r2SCAN ΔSCF on HSE06 geometries gives an N atom (bonded to 4 Ga at 1.95 to 2.00 Å; 3.1 Å from the defect's centre; 6.2 Å into the GaN from the interface at the N face (000-1) of GaN) at an N vacancy (charge 0; spin moment 1 μB; 6.2 Å into the GaN from the interface at the N face (000-1) of GaN) in a stack of fully strained Al0.25Ga0.75N epilayer on GaN(0001) (remark: atoms' shifts narrowly missed their lab check; one small model of the interface; the alloy is an ordered stand-in; the mean of any spin-split line) a core-level N 1s binding-energy shift (relative to the same atom without the defect) of 0.00 eV.
r2SCAN ΔSCF on r2SCAN+rVV10 geometries gives an N atom (bonded to 3 C, and to Hf of the surface) of intact adsorbed NMe3 on fluorinated monoclinic HfO2(-111), with 18.3 F per nm² (coverage 0.76 per nm²) (remark: not checked against measurements; the surface is metastable, as it has a lower form; a bond of the surface opens) a core-level N 1s binding-energy shift (relative to N bonded to 3 C in gaseous NMe3) of 1.92 eV, an initial-state part of the N 1s shift (relative to N bonded to 3 C in gaseous NMe3) of 3.51 eV and a final-state (screening) part of the N 1s shift (relative to N bonded to 3 C in gaseous NMe3) of -1.59 eV.
PBEsol ΔSCF on r2SCAN+rVV10 geometries predicts that an N atom (bonded to 2 C and Ta; N-C 1.44 to 1.46 Å, N-Ta 2.05 Å) of intact adsorbed Ta(NMe2)5 on bare (100) face of TiN (coverage 0.86 per nm²) (remark: not checked against measurements; the hole is probably overscreened in this small cell) has a core-level N 1s binding-energy shift (relative to N bonded to 2 C and Ta in gaseous Ta(NMe2)5, a mean over 5 such atoms, after adding the adsorbate-free surface's work function) of -1.40 eV.
HSE06 ΔSCF on r2SCAN+rVV10 geometries predicts that an N atom (bonded to 2 C and Zr, and to Si of the surface; one of 2 alike) of intact adsorbed ZrCp(NMe2)3 on dried amorphous SiO2 substrate with exposed, strained silicon sites and 1.4 × 10¹⁴ free OH groups per cm² (coverage 0.69 per nm²) (remark: not checked against measurements; one small patch, and a learned potential made the glass; the surface is metastable, as it has a lower form; partly dissociated, with a bond stretched by over 18%; at best metastable, as a reacted form is lower) has a core-level N 1s binding-energy shift (relative to N bonded to 2 C and Zr in gaseous ZrCp(NMe2)3, a mean over 3 such atoms) of 2.30 eV.
r2SCAN ΔSCF on HSE06 geometries predicts that an N atom (bonded to 3 Si at 1.71 to 1.79 Å; 4.9 Å from the defect's centre; 0.2 Å into the amorphous Si3N4 from the interface) at interstitial H (charge -1; 0.8 Å into the Si from the interface) in a stack of Si3N4-on-silicon system with (001) substrate orientation (remark: atoms' shifts narrowly missed their lab check; one small model of the interface) has a core-level N 1s binding-energy shift (relative to the same atom without the defect) of -0.29 eV.
r2SCAN ΔSCF gives a nearest-neighbor Ge_{Al}–Ge_{Al} pair in AlN (aluminum nitride) (charge 0, atom: N with 1 Ge at 1.81 Å and 3 Al at 1.85 to 2.00 Å, 1.8 Å from the defect) (remark: such values missed their lab check) a core-level N 1s binding-energy shift (relative to the perfect crystal) of -0.74 eV, an initial-state part of the N 1s shift (relative to the perfect crystal) of -0.49 eV and a final-state (screening) part of the N 1s shift (relative to the perfect crystal) of -0.25 eV.